Simulation summary

Compound  System  Method  Remark  E_B(Hf 4f7/2) (adsorbate-free surface E_vac = 0, calibrated to one experimental line) [eV]
fluorinated m-HfO2(-111) slab with 18.3 F atoms per nm² of surface  surface Hf atom (bonded to 3 O and 4 F, and to O of the adsorbate; 2.2 Å below the adsorbate-free surface's top heavy atom) beside intact adsorbed O3, coverage 0.76 per nm²  PBEsol ΔSCF on r2SCAN+rVV10 geometries  its lab check passed, but had no case like this; the surface is metastable, as it has a lower form; its calibration, in a metal, may not carry over; less sure for a transition metal in a compound  24.31